{"compound": "MoVZn2RbO8", "space_group": "No. 14", "method": "HSE06", "computed E_g (direct) [eV]": 4.38}
{"compound": "Mg2Al2Se5", "space_group": "P-3m1", "method": "r2SCAN+rVV10", "modulus of rigidity (G) [GPa]": 22, "Young's modulus [GPa]": 57}
{"compound": "Rh2Y2Si(100)", "space_group": "No. 15", "method": "r2SCAN", "WF [eV]": 3.3}
{"compound": "Cd17Al2Si6O32", "space_group": "P-1", "method": "r2SCAN", "mean atomic volume [Å^3/atom]": 13}
{"compound": "LiLa7Ni8O32", "space_group": "No. 1", "method": "HSE06", "mean atomic volume [Å^3/atom]": 13}
{"compound": "Ni15Hf3Mg3Si7", "space_group": "No. 160", "method": "r2SCAN", "bulk elastic modulus [GPa]": 171}
{"compound": "CeBaO3(001)", "space_group": "No. 74", "method": "r2SCAN", "surface energy [J/m2]": 0.9}
{"compound": "SrZnAsF", "space_group": "R-3m", "method": "r2SCAN+rVV10", "ΔH_f [eV per atom]": -2.1}
{"compound": "Sb3O4F7", "space_group": "P21/m", "method": "r2SCAN+rVV10", "net magnetic moment μ [Bohr magnetons per atom]": 0.0}
{"compound": "cubic RbCdF3", "space_group": "Pm-3m", "method": "r2SCAN", "crystal density [g/cc]": 4.92, "energy relative to competing phases [meV atom⁻¹]": -13, "cohesive energy [eV per atom]": 3.60, "experimental value": "density = 4.971 g/cm³ (perovskite (cubic), 298 K, X-ray)"}
{"compound": "CsSc21As18Te6", "space_group": "P-31m", "method": "r2SCAN+rVV10", "mean atomic volume [Å^3/atom]": 24}
{"compound": "Zr7C6O2(0001)", "space_group": "No. 164", "method": "r2SCAN", "surface energy [J/m2]": 0.0}
{"compound": "In2Cs2SiSe6", "space_group": "No. 140", "method": "HSE06", "mean atomic volume [Å^3/atom]": 36}
{"compound": "GdCu5In", "space_group": "R-3m", "method": "r2SCAN", "remark": "the magnetic order is undecided", "net magnetic moment μ [Bohr magnetons per atom]": 1.0}
{"compound": "Ti3Ge3Sb2As", "space_group": "P4/nmm", "method": "r2SCAN", "net magnetic moment μ [Bohr magnetons per atom]": 0.0}
{"compound": "Hf7Al15MgAsO40", "space_group": "No. 6", "method": "r2SCAN0", "net magnetic moment μ [Bohr magnetons per atom]": 0.0}
{"compound": "GaNiF7", "space_group": "No. 2", "method": "r2SCAN+rVV10", "mean atomic volume [Å^3/atom]": 11}
{"compound": "GaScMgO4", "space_group": "No. 10", "method": "r2SCAN", "bulk elastic modulus [GPa]": 171}
{"compound": "InKO2", "space_group": "No. 166", "method": "r2SCAN+rVV10", "mean atomic volume [Å^3/atom]": 14}
{"compound": "CuMg3AlTe5", "space_group": "C222", "method": "HSE06", "computed E_g (direct) [eV]": 2.50}
{"compound": "Ba4CeMn3(PO4)8", "space_group": "C2/m", "method": "r2SCAN+U", "modulus of rigidity (G) [GPa]": 39, "Young's modulus [GPa]": 97}
{"compound": "wurtzite-derived Zn2SbN3", "space_group": "No. 36", "method": "r2SCAN+rVV10", "bulk elastic modulus [GPa]": 153}
{"compound": "Mo2Ni2CuLaSr2O12(001)", "space_group": "No. 4", "system": "on: cation", "method": "r2SCAN+U", "adsorption energy E_ads of CO on a surface metal or metalloid cation [eV]": -1.44}
{"compound": "W7OsZr24N48", "space_group": "No. 8", "method": "r2SCAN", "ΔH_f [eV per atom]": -1.4}
{"compound": "BiAlSe3", "space_group": "Ama2", "method": "r2SCAN+rVV10", "net magnetic moment μ [Bohr magnetons per atom]": 0.0}
{"compound": "ZrGe", "space_group": "No. 225", "method": "r2SCAN", "net magnetic moment μ [Bohr magnetons per atom]": 0.0}
{"compound": "Ga3Ca3Ge3O14", "space_group": "No. 150", "method": "r2SCAN", "max. atomic moment [Bohr magnetons]": 0.13, "magnetic polarization J [T]": 0.04, "magnitude of the spin polarization at the Fermi level [%]": 100, "energetic preference for ferromagnetism over the lowest-lying alternative ordering [meV per magnetic atom]": 15}
{"compound": "monoclinic perovskite ScBiO3", "method": "DD-r2SCANH with spin-orbit coupling", "computed VBM–CBM gap [eV]": 4.2}
{"compound": "MnZnCa2O5", "space_group": "No. 46", "method": "SCAN", "crystal density [g/cc]": 4.44}
{"compound": "Ti3CrN4", "space_group": "No. 221", "method": "r2SCAN", "crystal density [g/cc]": 5.59, "energy relative to competing phases [meV atom⁻¹]": 20, "cohesive energy [eV per atom]": 6.24, "density of states at the Fermi level [per eV per atom]": 0.38}
{"compound": "ordered GaSn0.5Ge0.5Te(0001)", "space_group": "No. 160", "method": "r2SCAN+rVV10", "surface energy [J/m2]": 0.1}
{"compound": "Al8Cr5", "space_group": "No. 87", "method": "r2SCAN", "crystal density [g/cc]": 4.10, "energy relative to competing phases [meV atom⁻¹]": 111, "cohesive energy [eV per atom]": 3.66, "density of states at the Fermi level [per eV per atom]": 0.44, "experimental value": "Al8Cr5 (γ, R3m): density = 4.22 g/cm³ (quenched from 1215 C, measured density)"}